| Formula | Space group | Functional | Result |
|---|---|---|---|
| La<sub>4</sub>Mg<sub>3</sub>Co<sub>2</sub> | P2/m, #10 | DFT (r2SCAN) | width of the hyperbolic range of photon energy 0.00 eV; chroma C* 2; lightness L* 79.4; redness a* 0.00; yellowness b* 2; least plasma energy over polarisations 1.67 eV |
| PtSnO4 | I41md | hybrid DFT (HSE06) | net moment 0.00 μB per atom |
| ZrSnTe4 | P2/m | DFT (r2SCAN) | bulk modulus 17 GPa |
| BaMg<sub>3</sub>Hg<sub>2</sub> | C2/m, #12 | r²SCAN, for its lowest face | surface energy 0.60 J/m²; work function 3.26 eV |